Calculated properties

wurtzite gallium mononitride, Ir atom occupying a Ga lattice site, charge state +2 | GGA-PBEsol (remark: from a small supercell, whose images affect the defect strongly) | iridium–nitrogen distance for the 3 closest nitrogen neighbors: 1.93 angstrom | Ir–N bond-stretching force constant (3 nearest N neighbours): 13.0 eV/Å² | Ir–N distance (4th nearest N atom): 1.97 angstrom | bond-stretching force constant k between Ir and its 4th closest N atom: 11.4 eV/Å²